Calculated properties

AgPt4La (F-43m) by r²SCAN => density of states within about 0.2 eV of the Fermi level 0.729 states/eV per atom, Drude plasma energy (mean over directions) 4.899 eV, resistivity times mean free path, ρλ (mean over directions) 10.47 10⁻¹⁶ Ω m²
AgPt (Fddd) by HSE => computed band gap 0.0 eV
Zr3TiSSe7 (P3m1), (0001) plane strained biaxially by +0.5% by r2SCAN+D3(BJ) => energy relative to the unstrained cell 0.531 meV/atom, mean in-plane stress, positive in tension 0.704 GPa
Cu2BaO4 (I4_1/a) by HSE => computed smallest direct gap 2.264 eV
CdZn3Si2O8 (R-3m) by PET-OMAD-S (machine-learned potential) => lowest optical phonon at the zone centre (negative if imaginary) 77.97 cm⁻¹, mean lattice thermal conductivity at 300 K 3.653 W/(m K), lattice thermal conductivity across the c axis at 300 K 3.554 W/(m K), lattice thermal conductivity along the c axis at 300 K 3.850 W/(m K), mean lattice thermal conductivity at 300 K with a single isotope of each element 3.699 W/(m K)
Si2CN4 (Aea2), under biaxial strain of +1% in the (001) plane, other dimensions fixed by EV93 => mean electronic relative permittivity 3.409, long-wavelength refractive index (mean over directions) 1.846
NiAgHf2 (Amm2) by MS0 => density of states within about 0.2 eV of the Fermi level 1.000 states/eV per atom, mean Fermi velocity 2.449 10⁵ m/s
Nb3TaCN3 (P4mm) by PET-OMat-S (machine-learned potential) => shear modulus (Hill average) 119.2 GPa, Young's modulus (Hill average) 315.5 GPa, elastic constant C11 495.6 GPa, elastic constant C12 282.0 GPa, elastic constant C13 164.6 GPa, elastic constant C33 487.5 GPa
RbCsAg3AuSb2 (Cm) by GGA-PBEsol => hole mass (harmonic mean over directions) 0.260 m_e, shear modulus (Hill average) 6.48 GPa, Young's modulus (Hill average) 17.94 GPa, Poisson's ratio (Hill average) 0.385, longitudinal speed of sound in a polycrystal 2.491 km/s
In4SeS3 (Pm) by r2SCAN+D3(BJ) => mean distance from S to its 3 nearest neighbours 2.529 Å, mean distance from Se to its 3 nearest neighbours 2.624 Å
InAgTi2 (P4/mmm) by GGA-PBEsol => formation energy -0.1 eV/atom
Zn3Y (Pm-3m) by PET-MAD-S 1.6 (machine-learned potential) (remark: without LO-TO splitting) => highest zone-center phonon 189 cm-1
Al4Pt3Co (R3), at a pressure of 1.5 GPa by r²SCAN => lowest optical phonon at the zone centre (negative if imaginary) 99.13 cm⁻¹
GaAuSe2 (C2) by evGW0@PBEsol => computed band gap 2.3 eV
Mg4Te3O (P-43m) by rVV10 (remark: without LO-TO splitting) => highest zone-center phonon 371 cm-1
CuAuCa2 (Amm2) by r²SCAN => formation energy -0.5 eV/atom
LaNi2In (R-3m) by HSE12s+SOC => volume 20 Å³/atom
Mg3Zn3S2Se2Te2 (C2) by WC => volume 26 Å³/atom
Zn2CaBaGe2 (P-3m1) by r²SCAN (remark: doubtful) => resistivity at 300 K 118 μΩ cm
Pb2AuNi (P-3m1) by PET-OMat-S (machine-learned potential) => formation energy 0.0 eV/atom
Cd3Pb2S3Te2 (R3m) by r²SCAN (remark: doubtful: the gap is so narrow that the bands may be inverted) => hole mass (harmonic mean over directions) 0.333 m_e
SnLa2MgO6 (R-3) by SOGGA => volume 13 Å³/atom
InCuNiHf (F-43m), (001) plane strained biaxially by -1% by r²SCAN => density 11.19 g/cm³, mean distance to the nearest neighbour 2.716 Å, shortest distance from Ni to its first shell of neighbours 2.716 Å, longest distance from Ni to its first shell of neighbours 2.716 Å, strain normal to the (001) plane 1.395 %
Sc4HfAg (P4/mmm) by r2SCAN+rVV10 => formation energy 0.0 eV/atom
AlGaP2 (P-4m2), (001) plane strained biaxially by +0.5% by r²SCAN => volume 20 Å³/atom
ZnAg2TiS4 (I-4) by r²SCAN => volume 22 Å³/atom
CaSrSSe (R3m) by r²SCAN => formation energy -2.4 eV/atom
W2TaAl (P42/mmc) by PET-OMAD-S (machine-learned potential) => bulk modulus 219 GPa
GaCoMg (I4mm) by GGA-PBEsol => longitudinal speed of sound in a polycrystal 5.241 km/s, transverse speed of sound in a polycrystal 3.073 km/s, elastic Debye temperature 419.3 K
AlGa5P4Sb2 (Pmm2) by HSE => formation energy -0.4 eV/atom
AuPdSb2 (P-3m1) by HISS => volume 22 Å³/atom
BiSnCaBa (Pmmm) by r²SCAN => density of states within about 0.2 eV of the Fermi level 0.469 states/eV per atom, mean Fermi velocity 8.116 10⁵ m/s